Calculated properties

Crystal  Case  Method  Remark  Zero-point correction ΔE_ZPE for the intact molecule adjacent to the bond before reaction (vs. isolated molecule and pristine glass) [eV]
BPSG with an atomic ratio B:P:Si = 3:2:14 (modeled as Si28B6P4O75)  reaction Si-O + HCl → Si-Cl + H-O of one molecule with one Si-O bond, attack on the Si of an SiO4 unit at one 1.61 Å bond chosen for a low saddle point, leaving O shared by 2 Si with a bridging angle of 140°  r²SCAN+rVV10  the glass is a bond-switching model  0.07